Compound	Space group	Case	Method	Remark	Result
(110) RhPt$_2$Ni$_2$Al$_5$ surface	P4/mmm	8.3 Å film	SOGGA	-	E$_{vac}$ − E$_F$ 4.82 eV
TlCuMnSe$_2$	I$\bar{4}$m2	In-on-Mn substitution, 1 in 5	LDA	not the ground state; doubtful: it includes the strain energy of another functional's geometry	energy of substitution -0.03 eV
MnFeGe	Pmmn	Co-on-Fe substitution, 1 in 8	BEEF-vdW	doubtful: it includes the strain energy of another functional's geometry	energy of substitution 0.14 eV
TbAl$_2$Ge$_2$	P$\bar{3}$m1	-	PBEsol	-	total magnetic moment per atom 1.16 μB per atom
Sb$_8$Se$_3$	C2/m	-	r²SCAN+D3(BJ)	-	density of states within about 0.4 eV of the Fermi energy 0.146 states/eV per atom
(11$\bar{2}$0) ordered LiMg$_{0.5}$Zn$_{0.5}$N surface	R3m	5.2 Å film	r2SCAN	-	E$_{vac}$ − E$_{VBM}$ 3.79 eV
(11$\bar{2}$0) SrMgAgZn surface	R3m	4.7 Å film	r2SCAN	-	density of states within about 0.2 eV of the Fermi energy 0.741 states/eV per atom
CsGdS$_2$	R$\bar{3}$m	neutral Gd vacancy defect, 28-atom cell	HSE06	-	theoretical largest energy gap near the Fermi level 2.581 eV; theoretical HOMO-LUMO gap 0.098 eV; net μ$_{spin}$ per cell 39 μB; highest spin moment of any atom 7.016 μB
Na2Li2SrP2	R-3m	-	PBEsol	-	volume 20.4 A^3/atom
(11$\bar{2}$0) Zr$_4$GaPN$_2$ surface	P$\bar{6}$m2	5.0 Å film	HSE06	-	E$_{vac}$ − E$_F$ 3.43 eV
CoNiCu$_6$	R3m	-	r2SCAN	-	volume 11.2 A^3/atom
Zn4SSe3	P3m1	(11-20) surface, 9.8 Å film	r²SCAN+D3(BJ)-ATM	-	surface energy per unit area 0.50 J/m^2